1. uncovered Mo(110) compared with hydroxyl-covered monoclinic ZrO2(-111), bridging OH density 4.5 nm⁻², initial uptake of MoO2Cl2 after the inhibitor butylphosphonic acid (100 Pa; a full layer wherever it stays), precursor at 10 Pa: transition-state theory on optB88-vdW//r2SCAN+rVV10 (no better than guessing on published processes) (remark: r2SCAN+rVV10 missed its lab check on sticking probabilities; first steps on ideal surfaces, not a film's selectivity; this approach missed its lab check on selectivity; uptake on ZrO2 is rough) log10(R_Mo(110)/R_ZrO2) for uptake at 250 °C -20.8